Q: What does DFT (r2SCAN) give for SnCr [R3]?
A: The bulk modulus is 64 GPa.

Task: estimate the r2SCAN+U result for Mo2LaO6 [Pc].
Answer: bulk modulus 179 GPa

Q: What does DFT (r2SCAN) give for SrNaI3 [R-3]?
A: The bulk modulus is 15 GPa.

Task: estimate the DFT-PBEsol result for MnTi15C8 [R3m].
Answer: bulk modulus 144 GPa

Q: What does DFT (r2SCAN) give for MnNiO3 [C2/m]?
A: The bulk modulus is 181 GPa.

Task: estimate the DFT (r2SCAN) result for Fe4Rh3Ir9 [P4/mmm].
Answer: bulk modulus 289 GPa

Task: estimate the DFT (r2SCAN) result for Zn2Co4MoTa [P4/mmm].
Answer: bulk modulus 201 GPa

Task: estimate the r2SCAN+rVV10 result for SnPbTe2 [R-3m].
Answer: bulk modulus 46 GPa

Task: estimate the DFT (r2SCAN) result for Cr3V33B16As6 [C2].
Answer: bulk modulus 244 GPa

Q: What does DFT (r2SCAN) give for Fe2YSiC [Cmcm]?
A: The bulk modulus is 142 GPa.

Task: estimate the DFT (r2SCAN) result for Ga2Mn3Li4Te9 [C2].
Answer: bulk modulus 29 GPa

Task: estimate the DFT (r2SCAN) result for Co2TaLiB8 [Amm2].
Answer: bulk modulus 247 GPa

Q: What does DFT (r2SCAN) give for ordered Sn0.875Ge0.125O2 [Immm]?
A: The bulk modulus is 210 GPa.

Task: estimate the r2SCAN+rVV10 result for Hg3Ag2Se4 [P-43m].
Answer: bulk modulus 51 GPa

Task: estimate the DFT (r2SCAN) result for RuCo3La4 [R-3m].
Answer: bulk modulus 40 GPa

Q: What does r2SCAN+rVV10 give for SnIn2HgAs4 [I-42m]?
A: The bulk modulus is 59 GPa.